DFT results

* HfZrAg [I4mm], Ti substituting for Zr, 1 in 9: r²SCAN substitutional energy 0.3 eV
* Au₄Ag₇ [P6̄m2, hexagonal], platinum-on-gold substitution (Pt_{Au}) (11-fold site), 1 in 16: PET-MAD-S 1.6 (machine-learned potential) substitutional energy 0.1 eV
* wurtzite ZnSe [P63mc], Ag substituting for Zn, 1 in 18: GGA-PBEsol substitutional energy 1.9 eV
* Mo₇Cr [R3̄m, rhombohedral], copper-on-chromium substitution (Cu_{Cr}), 1 in 4: HSE (remark: doubtful) substitutional energy 0.1 eV